Simulation summary

Calculations on the PdTa₃(210) surface in Pm3̄n, No. 223 with r2SCAN meta-GGA yield a WF of 4.2 eV.

With r2SCAN+rVV10, we obtain for CsLaZnTe3 in Cmcm an E_form of -1.4 eV/atom.

Calculations on Ca₂Co₃O₈ in C2/m, No. 12 with DFT (PBEsol) yield an atomic volume of 11 A^3/atom.

With r2SCAN meta-GGA, we obtain for FeTe₂ (iron ditelluride) in Pa3̄, No. 205 a largest local moment of 3.18 μB, a saturation magnetization of 0.00 T, an absolute spin polarisation at the Fermi level of 0.00 % and an energy by which FM order is favored over the best competing order of -66 meV per magnetic atom.

Calculations on HgO₆Pb₂S in P1̄, No. 2 with HSE06 hybrid DFT yield a calculated bandgap of 3.9 eV.

Calculations on CuGeHf in Pnma, No. 62 with DFT (PBEsol) yield an E_form of -0.6 eV/atom.

Calculations on a neutral vacant copper site in CuPtS₂ in C2/m, No. 12 with r2SCAN meta-GGA yield a change in net magnetic moment per vacancy of 0.00 μB.

Calculations on CaO₉V₄ in P4/n, No. 85 with r2SCAN meta-GGA yield a volume increase of the Li-filled structure relative to the unfilled host of 12.6 %, an average lithium insertion voltage of 1.26 V, an avg. E_bind per interstitial Li atom of 1.26 eV, a lithium atoms accommodated per host formula unit of 4 and a decomposition energy after filling with lithium (negative if stable) of 209 meV per atom.

Calculations on CuPd₇₂Si₂₃ in P1, No. 1 with r2SCAN meta-GGA yield an E_form of -0.6 eV/atom.

Calculations on the (131) surface of YCoSi2 in Cmcm (no spin) with r2SCAN meta-GGA yield an E_surf of 1.5 J/m2.

Calculations on B₂CrNb₂ in P4/mbm, No. 127 with r2SCAN meta-GGA yield a calculated bandgap of 0.0 eV.

With r2SCAN+rVV10, we obtain for NdTe₆Tl₉ in I4/m, No. 87 (remark: 4f moments left out) a total magnetic moment per atom of 0.0 Bohr magnetons per atom.

Calculations on Ti2Ni2In in P42/mnm with r2SCAN meta-GGA yield an atomic volume of 15 A^3/atom.

Calculations on the Hf₂N₃Ti(110) surface in I4/mmm, No. 139 with r2SCAN meta-GGA yield a WF of 2.2 eV.

With r2SCAN meta-GGA, we obtain for Si₂Zr₃ in P4/mbm, No. 127 an average vacancy-set energy of 2.53 eV.

With r2SCAN+U+rVV10, we obtain for VTcOF₅·4H₂O in P2₁, No. 4 an elastic shear modulus of 30 GPa and a Young's modulus of 73 GPa.